{"formula": "tetragonal BiGaN2", "sg": "#115", "xc": "PET-MAD-S 1.6 (machine-learned potential)", "formation enthalpy [eV per atom]": 0.4}
{"formula": "InAlN2", "sg": "P3m1", "xc": "GLLB-SC", "electron band mass [m0]": 0.19}
{"formula": "rhombohedral ordered AlSb0.5P0.5", "sg": "#166", "xc": "r2SCAN", "cell volume per atom [Å^3/atom]": 20}
{"formula": "TaMo2", "sg": "Fmmm", "xc": "PET-OMAD-S (machine-learned potential)", "bulk modulus B0 [GPa]": 233}